DFT results

Q: What does PBEsol give for ScWO4 in Cmmm, #65?
A: The formation energy from the elements is -2.69 eV/atom.